Computed values

According to B2GP-PLYP-D3(BJ)//ωB97X-D3(BJ), the gas-phase dissociative ionization e⁻ + MoO2(OiPr) → MoO(OiPr) + O⁺ + 2 e⁻ (remark: not checked against measurements) has a thermochemical threshold at 0 K of 20.24 eV. At the PBE0-D3(BJ)//ωB97X-D3(BJ) level, the gas-phase dissociative ionization e⁻ + TiF2(NMe2) → TiF(NMe2)⁺ + F + 2 e⁻ (remark: not checked against measurements) shows a thermochemical threshold at 0 K of 12.93 eV. According to r2SCAN-D4//ωB97X-D3(BJ), the gas-phase dissociative electron attachment e⁻ + HfEt(NMe2)2 → HfEt(NMe2)⁻ + NMe2 (remark: not checked against measurements) has a thermochemical threshold at 0 K of 3.61 eV. At the ωB97M-V//ωB97X-D3(BJ) level, the gas-phase dissociative ionization e⁻ + MeNH2 → NHMe + H⁺ + 2 e⁻ (parent molecule: methylamine) shows a thermochemical threshold at 0 K of 17.64 eV. According to PBE0-D3(BJ)//ωB97X-D3(BJ), the gas-phase DEA reaction MoOBr + e⁻ → MoO + Br⁻ (remark: not checked against measurements) has a thermochemical threshold at 0 K of 0.80 eV. According to PBE0-D3(BJ)//ωB97X-D3(BJ), the gas-phase dissociative electron attachment e⁻ + TaO(OMe)2 → Ta(OMe)2 + O⁻ (remark: not checked against measurements; a ground state's spin is unsure) has a thermochemical threshold at 0 K of 6.37 eV. At the CCSD(T)//ωB97X-D3(BJ) level, the F⁻ + C₂H₂⁺ ion-pair channel of gas-phase CHF=CH under electron impact (parent molecule: 2-fluorovinyl radical) (remark: not checked against measurements) shows a thermochemical threshold at 0 K of 9.86 eV. At the B2GP-PLYP-D3(BJ)//ωB97X-D3(BJ) level, the gas-phase dissociative ionization e⁻ + GaMe(NHMe) → Ga(NHMe) + CH3⁺ + 2 e⁻ (remark: not checked against measurements) shows a thermochemical threshold at 0 K of 10.88 eV. According to ωB97M-V//ωB97X-D3(BJ), the gas-phase dissociative ionization e⁻ + SiEt(OMe)2 → Si(OMe)2⁺ + C2H5 + 2 e⁻ (remark: not checked against measurements) has a thermochemical threshold at 0 K of 9.98 eV. According to ωB97M-V//ωB97X-D3(BJ), the gas-phase dissociative ionization e⁻ + TiCl2(NMe2)2 → TiCl2(NMe2)⁺ + NMe2 + 2 e⁻ (remark: not checked against measurements) has a thermochemical threshold at 0 K of 10.75 eV. At the r2SCAN-D4//ωB97X-D3(BJ) level, the gas-phase electron-impact dissociative ionization e + Fe(CO)₂ → Fe(CO)⁺ + CO + 2e (remark: not checked against measurements) shows a thermochemical threshold at 0 K of 8.60 eV. At the CCSD(T)//ωB97X-D3(BJ) level, the gas-phase ion-pair formation e⁻ + nBu → C2H5⁻ + C2H4⁺ + e⁻ (parent molecule: butyl radical) (remark: not checked against measurements) shows a thermochemical threshold at 0 K of 11.60 eV. According to PBE0-D3(BJ)//ωB97X-D3(BJ), the gas-phase electron–WFCl collision process yielding the WF⁺ fragment ion, a neutral Cl atom and 2 free electrons (remark: not checked against measurements; a ground state's spin is unsure) has a thermochemical threshold at 0 K of 12.66 eV. According to ωB97M-V//ωB97X-D3(BJ), the gas-phase ion-pair formation e⁻ + Ge(OH)(hfac) → Ge(OH)⁺ + hfac⁻ + e⁻ (hfac: hexafluoroacetylacetonato) (remark: not checked against measurements) has a thermochemical threshold at 0 K of 6.98 eV. According to PBE0-D3(BJ)//ωB97X-D3(BJ), the gas-phase dissociative ionization e⁻ + GaMe2(OPh) → GaMe2 + OPh⁺ + 2 e⁻ (remark: not checked against measurements) has a thermochemical threshold at 0 K of 12.04 eV. At the PBE0-D3(BJ)//ωB97X-D3(BJ) level, the gas-phase ion-pair formation e⁻ + AsEt → As⁻ + C2H5⁺ + e⁻ (remark: not checked against measurements) shows a thermochemical threshold at 0 K of 9.64 eV. According to r2SCAN-D4//ωB97X-D3(BJ), the gas-phase dissociative ionization e⁻ + Mo(OH) → Mo⁺ + OH + 2 e⁻ (remark: not checked against measurements) has a thermochemical threshold at 0 K of 11.01 eV. According to B2GP-PLYP-D3(BJ)//ωB97X-D3(BJ), the gas-phase dissociative ionization e⁻ + MoO2(OMe)2 → MoO2(OMe) + OCH3⁺ (rearranged) + 2 e⁻ (remark: not checked against measurements) has a thermochemical threshold at 0 K of 11.46 eV. At the r2SCAN-D4//ωB97X-D3(BJ) level, the gas-phase dissociative electron attachment e⁻ + MgH(iPr) → Mg(iPr)⁻ + H (remark: not checked against measurements) shows a thermochemical threshold at 0 K of 1.95 eV. According to ωB97M-V//ωB97X-D3(BJ), the gas-phase electron–RuO₂Br₂ collision process yielding the RuO₂Br⁺ fragment ion, a neutral Br atom and 2 free electrons (remark: not checked against measurements; a ground state's spin is unsure) has a thermochemical threshold at 0 K of 12.16 eV. At the r2SCAN-D4//ωB97X-D3(BJ) level, the gas-phase dissociative ionization e⁻ + BHMe → BMe⁺ + H + 2 e⁻ (remark: not checked against measurements) shows a thermochemical threshold at 0 K of 11.83 eV. According to CCSD(T)//ωB97X-D3(BJ), the gas-phase dissociative electron attachment e⁻ + AlBr3(NHMe2) → AlBr2(NHMe2) + Br⁻ (remark: not checked against measurements) has a thermochemical threshold at 0 K of 1.35 eV. According to r2SCAN-D4//ωB97X-D3(BJ), the gas-phase dissociative ionization e⁻ + SiCl(OMe)3 → Si(OMe)3 + Cl⁺ + 2 e⁻ (remark: not checked against measurements) has a thermochemical threshold at 0 K of 18.06 eV. According to r2SCAN-D4//ωB97X-D3(BJ), the gas-phase dissociative ionization e⁻ + GeH3(NiPr2) → GeH2(NiPr2)⁺ + H + 2 e⁻ (remark: not checked against measurements) has a thermochemical threshold at 0 K of 9.42 eV. According to r2SCAN-D4//ωB97X-D3(BJ), the gas-phase dissociative ionization e⁻ + Mo(iPrCp) → Mo + iPrCp⁺ (rearranged) + 2 e⁻ (remark: not checked against measurements) has a thermochemical threshold at 0 K of 9.07 eV. According to r2SCAN-D4//ωB97X-D3(BJ), the gas-phase dissociative electron attachment e⁻ + B(tBu)Cl2 → BCl2 + tBu⁻ (remark: not checked against measurements) has a thermochemical threshold at 0 K of 3.89 eV. According to B2GP-PLYP-D3(BJ)//ωB97X-D3(BJ), the gas-phase dissociative ionization e⁻ + TaCl2(OEt) → TaCl2⁺ + OEt + 2 e⁻ (remark: not checked against measurements; a structure keeps a stray imaginary mode) has a thermochemical threshold at 0 K of 12.92 eV. According to ωB97M-V//ωB97X-D3(BJ), dissociative electron attachment to gas-phase OsF producing Os⁻ and F (remark: not checked against measurements; includes a large, rough spin-orbit shift) has a thermochemical threshold at 0 K of 3.62 eV. According to CCSD(T)//ωB97X-D3(BJ), the gas-phase dissociative electron attachment e⁻ + CH3CF2CH3 → CH3CF2 + CH3⁻ (parent molecule: 2,2-difluoropropane) (remark: not checked against measurements) has a thermochemical threshold at 0 K of 4.03 eV. At the B2GP-PLYP-D3(BJ)//ωB97X-D3(BJ) level, the gas-phase negative-ion formation process SnBr + e⁻ → Br⁻ + Sn (remark: not checked against measurements; an atom's spin-orbit lowering may be too small) shows a thermochemical threshold at 0 K of 0.15 eV. According to r2SCAN-D4//ωB97X-D3(BJ), the gas-phase dissociative electron attachment e⁻ + Zr(OMe)4 → Zr(OMe)3 + OCH3⁻ (remark: not checked against measurements) has a thermochemical threshold at 0 K of 3.21 eV. At the r2SCAN-D4//ωB97X-D3(BJ) level, the gas-phase ion-pair formation e⁻ + MoCpCl2 → MoCl2⁻ + Cp⁺ + e⁻ (remark: not checked against measurements) shows a thermochemical threshold at 0 K of 9.52 eV.